DFT results

Ca₈PtZn₂ (No. 12); r²SCAN; Ca 3d PDOS at EF (states/eV/Ca atom) 0.93; Pt 5d PDOS at EF (states/eV/Pt atom) 0.083; Zn 3d PDOS at EF (states/eV/Zn atom) 0.005
Y2SbTe (R3m); r2SCAN+rVV10; Y 4d PDOS at EF (states/eV/Y atom) 1.15; Sb 5s PDOS at EF (states/eV/Sb atom) 0.005; Sb 5p PDOS at EF (states/eV/Sb atom) 0.065; Te 5s PDOS at EF (states/eV/Te atom) 0.004; Te 5p PDOS at EF (states/eV/Te atom) 0.054
Y₄HfN₅ (No. 79); r²SCAN; Y 4d PDOS at EF (states/eV/Y atom) 0.22; Hf 5d PDOS at EF (states/eV/Hf atom) 0.23; N 2p PDOS at EF (states/eV/N atom) 0.047
KZn2Ge2 (I4/mmm); r²SCAN; Zn 3d PDOS at EF (states/eV/Zn atom) 0.014; Ge 4s PDOS at EF (states/eV/Ge atom) 0.018; Ge 4p PDOS at EF (states/eV/Ge atom) 0.47
BaFe₂P₄ (No. 139); r²SCAN; Ba 5d PDOS at EF (states/eV/Ba atom) 0.31; Fe 3d PDOS at EF (states/eV/Fe atom) 1.39; P 3p PDOS at EF (states/eV/P atom) 0.22
LaIrCuZn (No. 160); r²SCAN; La 5d PDOS at EF (states/eV/La atom) 0.71; La 4f PDOS at EF (states/eV/La atom) 0.085; Ir 5d PDOS at EF (states/eV/Ir atom) 0.47; Cu 3d PDOS at EF (states/eV/Cu atom) 0.086; Zn 3d PDOS at EF (states/eV/Zn atom) 0.017
La2Ni2Ga (P4/mbm); r²SCAN; La 5d PDOS at EF (states/eV/La atom) 0.63; La 4f PDOS at EF (states/eV/La atom) 0.10; Ni 3d PDOS at EF (states/eV/Ni atom) 0.40; Ga 4s PDOS at EF (states/eV/Ga atom) 0.039; Ga 4p PDOS at EF (states/eV/Ga atom) 0.67
Cu₁₀ZnAl₆ (No. 162); r²SCAN; Cu 3d PDOS at EF (states/eV/Cu atom) 0.056; Zn 3d PDOS at EF (states/eV/Zn atom) 0.008; Al 3p PDOS at EF (states/eV/Al atom) 0.25